Calculated properties

ωB97M-V/SMD//B3LYP-D4 gives the wet-etch step in which the Ge-O bond of the SiGe oxide model Ge(OH)2F-OSiH3 is acid-hydrolyzed with aqueous H3O⁺ (3 further explicit waters, etchant at 1 mol/L, associative path) (remark: this method missed its lab check; probably too high, as the hydronium must stay beside the bond) an electronic energy of the reactant complex relative to the isolated reactants of -39.4 kJ/mol, an electronic energy ΔE of the first TS (formation of the germanium-oxygen bond) with the isolated reactants as zero of -31.8 kJ/mol, a relative electronic energy of the first intermediate (adduct, separated reactants = 0) of -52.9 kJ/mol, a second-step (2 H transfers) transition-state electronic energy relative to the reactants at infinite separation of -20.9 kJ/mol, a relative electronic energy of the second intermediate (adduct, separated reactants set to zero) of -36.7 kJ/mol and an electronic energy of TS3 (Ge-O bond cleavage) relative to the separated reactants of -23.8 kJ/mol. ωB97M-V/SMD//B3LYP-D4 gives the aqueous cleavage of the Si-N bond of Si(OSi(OH)3)(OH)2-NHSiH3 (a cluster model of nitride with silica on it) by acid hydrolysis with H3O⁺ (3 further explicit waters, etchant at 1 mol/L, associative path) (remark: this method missed its lab check) an electronic energy of the reactant complex relative to the isolated reactants of -62.8 kJ/mol, an electronic energy ΔE of the first TS (formation of the silicon-oxygen bond) with the isolated reactants as zero of -52.4 kJ/mol, a relative electronic energy of the first intermediate (adduct, separated reactants = 0) of -74.0 kJ/mol, a ΔE_elec of the H-transfer transition state TS2 vs. separated reactants of -59.0 kJ/mol, a relative electronic energy of the second intermediate (adduct, separated reactants set to zero) of -60.8 kJ/mol and an electronic energy of TS3 (Si-N bond cleavage) relative to the separated reactants of -47.7 kJ/mol. ωB97M-V/SMD//B3LYP-D4 gives the oxidation of Si(OH)3–SnH3 (SiGeSn model cluster) at the Si–Sn bond by CH3COOOH(aq) (3 further explicit waters, etchant at 1 mol/L, multistep oxidation) (remark: this method missed its lab check) an electronic energy of the reactant complex relative to the isolated reactants of -51.9 kJ/mol, an electronic energy ΔE of the first TS (formation of the silicon-oxygen bond) with the isolated reactants as zero of -5.1 kJ/mol, a relative electronic energy of the first intermediate (adduct, separated reactants = 0) of -9.6 kJ/mol, an electronic energy ΔEel of the second TS (H transfer with rupture of the Si–Sn bond) referenced to the infinitely separated reactants of 1.4 kJ/mol, an electronic energy of the second intermediate (bond cleaved, new group on the central atom) relative to the separated reactants of -30.1 kJ/mol and an electronic energy of the third transition state relative to the separated reactants (Sn-O forms and O-O breaks) of -6.2 kJ/mol. ωB97M-V/SMD//B3LYP-D4 predicts that the aqueous-phase oxidation of Si(OH)3-SiH2OH (a model cluster for silicon) by HO2⁻ at the Si-Si bond (3 further explicit waters, etchant at 1 mol/L, multistep oxidation) (remark: this method missed its lab check) has an electronic energy of the reactant complex relative to the isolated reactants of -91.2 kJ/mol, an electronic energy of the first intermediate relative to the separated reactants (with the bond whole) of -88.9 kJ/mol, an electronic energy of the second transition state relative to the separated reactants (Si-O forms and Si-O breaks) of -68.8 kJ/mol, a relative electronic energy of the second intermediate (adduct, separated reactants set to zero) of -82.9 kJ/mol, an electronic energy of the third transition state relative to the separated reactants (Si-O forms, Si-Si breaks, O-O breaks and H transfer) of -61.9 kJ/mol and a relative electronic energy of the product complex (separated reactants set to zero) of -677.6 kJ/mol. ωB97M-V/SMD//B3LYP-D4 gives Si–O bond cleavage in SiF3-OSi(OH)3 (a cluster model of SiO2) by aqueous F⁻ in the presence of NH4⁺ (3 further explicit waters, etchant at 1 mol/L, its parts already together, associative path) (remark: this method missed its lab check) an electronic energy of the reactant complex relative to the isolated reactants of -67.6 kJ/mol, an electronic energy ΔE of the first TS (formation of the silicon-fluorine bond) with the isolated reactants as zero of -63.3 kJ/mol, a relative electronic energy of the first intermediate (adduct, separated reactants = 0) of -113.1 kJ/mol, an electronic energy of TS2 (Si–O bond formation) relative to separated reactants of -97.7 kJ/mol, a relative electronic energy of the second intermediate (adduct, separated reactants set to zero) of -113.8 kJ/mol and a ΔE(TS3) vs. separated reactants (2 H transfers) of -79.3 kJ/mol. ωB97M-V/SMD//B3LYP-D4 predicts that the aqueous oxidation of the Si-H bond of Si(OSiH3)(SiH3)2-H (a cluster model of silicon's native oxide) by HO2⁻ (3 further explicit waters, etchant at 1 mol/L, multistep oxidation) (remark: this method missed its lab check) has an electronic energy of the reactant complex relative to the isolated reactants of -28.0 kJ/mol, a ΔEel(separated reactants → intermediate adduct) of -72.8 kJ/mol and a relative electronic energy of the product complex (separated reactants set to zero) of -505.2 kJ/mol. ωB97M-V/SMD//B3LYP-D4 predicts that the reaction of Si(OH)3-NH2 (SiN cluster model) with liquid water to break the Si-N bond (4 further explicit waters, in pure water, associative path) (remark: this method missed its lab check) has an electronic energy of the reactant complex relative to the isolated reactants of -56.4 kJ/mol, an electronic energy of TS1 (Si–O bond formation and H transfer) relative to the separated reactants of -10.0 kJ/mol, a relative electronic energy of the first intermediate (adduct, separated reactants = 0) of -15.9 kJ/mol, a second-step (2 H transfers) transition-state electronic energy relative to the reactants at infinite separation of -13.0 kJ/mol, a relative electronic energy of the second intermediate (adduct, separated reactants set to zero) of -79.1 kJ/mol and an electronic energy of TS3 (Si-N bond cleavage) relative to the separated reactants of -57.2 kJ/mol. ωB97M-V/SMD//B3LYP-D4 predicts that the aqueous oxidation of the Ge-H bond of Ge(SiH3)3-H (a cluster model of SiGe) by H2O2 (3 further explicit waters, etchant at 1 mol/L, one-step oxidation) (remark: this method missed its lab check) has an electronic energy of the reactant complex relative to the isolated reactants of -20.7 kJ/mol and a relative electronic energy of the product complex (separated reactants set to zero) of -383.6 kJ/mol. ωB97M-V/SMD//B3LYP-D4 gives Ge-O bond breaking by HF2⁻(aq) in GeO2 modeled as a Ge(OH)2F-OGe(OH)3 cluster (3 further explicit waters, etchant at 1 mol/L, associative path) (remark: this method missed its lab check) an electronic energy of the reactant complex relative to the isolated reactants of -73.0 kJ/mol, an electronic energy of TS1 (Ge–F bond formation and H transfer) relative to the separated reactants of -69.8 kJ/mol, a relative electronic energy of the first intermediate (adduct, separated reactants = 0) of -106.5 kJ/mol, an electronic energy of the second transition state relative to the separated reactants (Ge-F forms and H transfer) of -73.1 kJ/mol, a relative electronic energy of the second intermediate (adduct, separated reactants set to zero) of -100.6 kJ/mol and a TS3 electronic energy (H transfer, vs. free reactants) of -96.2 kJ/mol. ωB97M-V/SMD//B3LYP-D4 predicts that acid hydrolysis of the In–O bond in the In2O3 cluster model In(OH)2(H2O)-OIn(OH)2(H2O) by aqueous H3O⁺ (3 further explicit waters, etchant at 1 mol/L, hydrolysis) (remark: this method missed its lab check; includes the metal's uptake of water; the metal may hold too few waters; forms with a further bridge, which can be much lower, were left out) has an electronic energy of the reactant complex relative to the isolated reactants of -162.4 kJ/mol, a relative electronic energy of the In–O cleavage transition state (separated reactants as zero) of -110.7 kJ/mol and a relative electronic energy of the product complex (separated reactants set to zero) of -126.3 kJ/mol. ωB97M-V/SMD//B3LYP-D4 predicts that hydrolytic Si–Br bond cleavage by aqueous acid (H3O⁺) in the Si(SiH3)3–Br cluster model of halogen-etched Si (3 further explicit waters, etchant at 1 mol/L, associative path) (remark: this method missed its lab check; a structure keeps a stray imaginary mode; probably too high, as the hydronium must stay beside the bond) has an electronic energy of the reactant complex relative to the isolated reactants of -20.4 kJ/mol. ωB97M-V/SMD//B3LYP-D4 gives acid hydrolysis of the Si–O bond in the SiO2 cluster model Si(OH)2F-OSi(OH)3 by aqueous H3O⁺ (3 further explicit waters, etchant at 1 mol/L, associative path) (remark: this method missed its lab check; probably too high, as the hydronium must stay beside the bond) an electronic energy of the reactant complex relative to the isolated reactants of -55.4 kJ/mol, an electronic energy ΔE of the first TS (formation of the silicon-oxygen bond) with the isolated reactants as zero of -23.0 kJ/mol, a relative electronic energy of the first intermediate (adduct, separated reactants = 0) of -36.3 kJ/mol, a ΔE_elec of the H-transfer transition state TS2 vs. separated reactants of -7.8 kJ/mol, a relative electronic energy of the second intermediate (adduct, separated reactants set to zero) of -10.7 kJ/mol and a TS3 electronic energy (H transfer, vs. free reactants) of -5.0 kJ/mol. ωB97M-V/SMD//B3LYP-D4 predicts that the oxidation of GeH(GeH3)2–SiH3 (SiGe model cluster) at the Ge–Si bond by CH3COOOH(aq) (3 further explicit waters, etchant at 1 mol/L, one-step oxidation) (remark: this method missed its lab check) has an electronic energy of the reactant complex relative to the isolated reactants of -35.5 kJ/mol, an electronic energy of the transition state relative to the separated reactants (Ge-O forms, Si-O forms, Ge-Si breaks, O-O breaks and 4 H transfers) of 55.6 kJ/mol and a relative electronic energy of the product complex (separated reactants set to zero) of -460.2 kJ/mol. ωB97M-V/SMD//B3LYP-D4 predicts that Si-O bond breaking by HF2⁻(aq) in SiO2 modeled as a Si(OH)2F-OSiH3 cluster (3 further explicit waters, etchant at 1 mol/L, associative path) (remark: this method missed its lab check) has an electronic energy of the reactant complex relative to the isolated reactants of -53.5 kJ/mol, an electronic energy ΔE of the first TS (formation of the silicon-fluorine bond) with the isolated reactants as zero of -46.1 kJ/mol, a ΔEel(separated reactants → intermediate adduct) of -70.7 kJ/mol, an electronic energy ΔEel of the second TS (H transfer with rupture of the Si–O bond) referenced to the infinitely separated reactants of -39.0 kJ/mol and a relative electronic energy of the product complex (separated reactants set to zero) of -58.8 kJ/mol. ωB97M-V/SMD//B3LYP-D4 gives the Si(GeH3)2(SiH3)-H + HO2⁻ reaction (Si-H oxidation in water, cluster model of SiGe) (3 further explicit waters, etchant at 1 mol/L, multistep oxidation) (remark: this method missed its lab check) an electronic energy of the reactant complex relative to the isolated reactants of -32.3 kJ/mol, an electronic energy ΔE of the first TS (formation of the silicon-oxygen bond) with the isolated reactants as zero of -23.5 kJ/mol, a ΔEel(separated reactants → intermediate adduct) of -38.4 kJ/mol and a relative electronic energy of the product complex (separated reactants set to zero) of -463.7 kJ/mol. ωB97M-V/SMD//B3LYP-D4 gives aqueous-phase F⁻-induced B–O cleavage of the borosilicate glass model B(OH)F–OSi(OH)3 (3 further explicit waters, etchant at 1 mol/L, associative path) (remark: this method missed its lab check) an electronic energy of the reactant complex relative to the isolated reactants of -71.7 kJ/mol, an electronic energy ΔE of the first TS (formation of the boron-fluorine bond) with the isolated reactants as zero of -59.2 kJ/mol, a ΔEel(separated reactants → intermediate adduct) of -114.7 kJ/mol and a relative electronic energy of the product complex (separated reactants set to zero) of -107.0 kJ/mol. ωB97M-V/SMD//B3LYP-D4 gives acid hydrolysis of the Ga–O bond in the Ga2O3 cluster model Ga(OH)F(H2O)-OGa(OH)2(H2O) by aqueous H3O⁺ (3 further explicit waters, etchant at 1 mol/L, hydrolysis) (remark: this method missed its lab check; includes the metal's uptake of water; the metal may hold too few waters; forms with a further bridge, which can be much lower, were left out) an electronic energy of the reactant complex relative to the isolated reactants of -103.1 kJ/mol, a relative electronic energy of the Ga–O cleavage transition state (separated reactants as zero) of -59.1 kJ/mol and a relative electronic energy of the product complex (separated reactants set to zero) of -83.7 kJ/mol. ωB97M-V/SMD//B3LYP-D4 predicts that the Zr-N bond-breaking reaction in wet etching of an oxidized zirconium nitride surface (modeled as the cluster Zr(OH)3-NHZr(OH)3) by aqueous OH⁻ (3 further explicit waters, etchant at 1 mol/L, hydrolysis) (remark: this method missed its lab check; includes the metal's uptake of water; the metal may hold too few waters; forms with a further bridge, which can be much lower, were left out) has an electronic energy of the reactant complex relative to the isolated reactants of -247.7 kJ/mol and a relative electronic energy of the product complex (separated reactants set to zero) of -271.5 kJ/mol. ωB97M-V/SMD//B3LYP-D4 predicts that the wet-etch step in which HF in water breaks the Si-C bond of the SiC or SiCO model cluster Si(CH2SiH3)(OH)2-CH2SiH3 (3 further explicit waters, etchant at 1 mol/L, dissociative path) (remark: this method missed its lab check) has an electronic energy of the reactant complex relative to the isolated reactants of -33.0 kJ/mol, an electronic energy of the first transition state relative to the separated reactants (Si-C breaks and H transfer) of 106.6 kJ/mol, an electronic energy of the first intermediate relative to the separated reactants (with the bond broken and nothing in its place) of 60.9 kJ/mol, a second-step (2 H transfers) transition-state electronic energy relative to the reactants at infinite separation of 89.6 kJ/mol, an electronic energy of the second intermediate relative to the separated reactants (with the bond broken and nothing in its place) of 76.5 kJ/mol and a relative electronic energy of the product complex (separated reactants set to zero) of -141.6 kJ/mol. ωB97M-V/SMD//B3LYP-D4 gives Ge-O bond breaking by OH⁻(aq) in GeO2 modeled as a Ge(OH)F2-OGe(OH)3 cluster (3 further explicit waters, etchant at 1 mol/L, associative path) (remark: this method missed its lab check) an electronic energy of the reactant complex relative to the isolated reactants of -133.2 kJ/mol, an electronic energy ΔE of the first TS (formation of the germanium-oxygen bond) with the isolated reactants as zero of -113.3 kJ/mol, a relative electronic energy of the first intermediate (adduct, separated reactants = 0) of -111.5 kJ/mol, a ΔE_elec of the H-transfer transition state TS2 vs. separated reactants of -102.3 kJ/mol, a relative electronic energy of the second intermediate (adduct, separated reactants set to zero) of -129.5 kJ/mol and a ΔE(TS3) vs. separated reactants (2 H transfers) of -113.0 kJ/mol. ωB97M-V/SMD//B3LYP-D4 gives the Ge(SiH3)3-H + HO2⁻ reaction (Ge-H oxidation in water, cluster model of SiGe) (3 further explicit waters, etchant at 1 mol/L, one-step oxidation) (remark: this method missed its lab check) an electronic energy of the reactant complex relative to the isolated reactants of -32.1 kJ/mol and a relative electronic energy of the product complex (separated reactants set to zero) of -381.4 kJ/mol. ωB97M-V/SMD//B3LYP-D4 predicts that the reaction of Si(NH2)F2-NH2 (SiN cluster model) with liquid water to break the Si-N bond (3 further explicit waters, in pure water, associative path) (remark: this method missed its lab check) has an electronic energy of the reactant complex relative to the isolated reactants of -24.8 kJ/mol, an electronic energy ΔE of the first TS (formation of the silicon-oxygen bond) with the isolated reactants as zero of -17.2 kJ/mol, a relative electronic energy of the first intermediate (adduct, separated reactants = 0) of -29.2 kJ/mol, a ΔE_elec of the H-transfer transition state TS2 vs. separated reactants of -7.9 kJ/mol, a relative electronic energy of the second intermediate (adduct, separated reactants set to zero) of -19.8 kJ/mol and a ΔE(TS3) vs. separated reactants (2 H transfers) of -8.1 kJ/mol. ωB97M-V/SMD//B3LYP-D4 predicts that the aqueous cleavage of the Ge-Ge bond of Ge(GeH3)(OH)2-GeH3 (a cluster model of germanium) by HF with acetic acid (3 further explicit waters, etchant at 1 mol/L, its parts already together, associative path) (remark: this method missed its lab check) has an electronic energy of the reactant complex relative to the isolated reactants of -49.6 kJ/mol, an Eel(TS1) − Eel(separated reactants) for Ge–F bond formation with 2 H transfers of -2.5 kJ/mol, a relative electronic energy of the first intermediate (adduct, separated reactants = 0) of -58.1 kJ/mol, an electronic energy of the second transition state relative to the separated reactants (Ge-Ge breaks and H transfer) of 73.8 kJ/mol, an electronic energy of the second intermediate (bond cleaved, new group on the central atom) relative to the separated reactants of 61.9 kJ/mol and a ΔE(TS3) vs. separated reactants (2 H transfers) of 72.1 kJ/mol. ωB97M-V/SMD//B3LYP-D4 gives OH⁻ attack in aqueous solution that breaks the Si–Si bond of SiF-Si at a (111)-type corner of a ten-atom silicon cage passivated with hydrogen (3 further explicit waters, etchant at 1 mol/L, associative path) (remark: this method missed its lab check) an electronic energy of the reactant complex relative to the isolated reactants of -27.2 kJ/mol, an electronic energy ΔE of the first TS (formation of the silicon-oxygen bond) with the isolated reactants as zero of -14.6 kJ/mol, a relative electronic energy of the first intermediate (adduct, separated reactants = 0) of -93.8 kJ/mol, an electronic energy of the second intermediate (bond cleaved, new group on the central atom) relative to the separated reactants of -74.7 kJ/mol, a TS3 electronic energy (H transfer, vs. free reactants) of -44.3 kJ/mol and a relative electronic energy of the product complex (separated reactants set to zero) of -154.2 kJ/mol.